First-principles data

* TiAlN<sub>2</sub> (I4<sub>1</sub>/amd), Cl<sub>i</sub> center, most stable, Cl-for-N kick-out, Cl surrounded by 3 Al + 3 Ti + 5 N, host N relaxed off lattice sites, reservoir Cl<sub>2</sub>(g): r²SCAN (remark: not checked against measurements; the small cell strains the interstitial, raising its energy) dissolution energy neglecting zero-point vibrations 7.52 eV, E<sub>sol</sub> (with ZPE) 7.57 eV
* the gas-phase abstraction Sc(MeCp)3 + CH3 → Sc(cyclo[C(CH2)CHCHCHCH])(MeCp)2 + CH4: transition-state theory with Eckart tunneling on PW6B95-D3(BJ)//ωB97X-D3(BJ) (remark: not checked against measurements) base-10 logarithm of the limiting high-pressure rate constant k<sub>∞</sub> in cm³ molecule⁻¹ s⁻¹ at 100 °C -16.5, base-10 logarithm of the limiting high-pressure rate constant k<sub>∞</sub> in cm³ molecule⁻¹ s⁻¹ at 200 °C -15.9, base-10 logarithm of the limiting high-pressure rate constant k<sub>∞</sub> in cm³ molecule⁻¹ s⁻¹ at 300 °C -15.5, base-10 logarithm of the limiting high-pressure rate constant k<sub>∞</sub> in cm³ molecule⁻¹ s⁻¹ at 400 °C -15.1
* the reaction MoH2Cp2* + H* → MoH2(Cp)* + CpH* on Mo(321): harmonic transition-state theory on rev-vdW-DF2 (remark: this method missed its lab check on barriers; an adsorbate's ring lies on the surface, and has nearly left its metal; only an estimate, as no saddle converged) log10 of the forward rate coefficient in s⁻¹ per surface site at 200 °C, for unit coverages of the reactants -5.4, log10 of the forward rate coefficient in s⁻¹ per surface site at 300 °C, for unit coverages of the reactants -2.4, log10 of the forward rate coefficient in s⁻¹ per surface site at 400 °C, for unit coverages of the reactants -0.2
* amorphous Ga-Zn mixed oxide with a molar Ga-to-Zn ratio of 5:1, Ga atom (bonded to 4 O; 3.64 Å from the defect) at interstitial H (charge -1; as H on metal; nearest metals Ga at 1.6 Å, Zn at 2.0 Å, Ga at 3.1 Å, Zn at 3.1 Å and Zn at 3.2 Å): LAK on r2SCAN geometries (remark: such values missed their lab check; a learned potential made the glass; usually not the lowest form at this charge; includes a lasting rearrangement of the glass) ⁷¹Ga QCC (C_Q) 18.2 MHz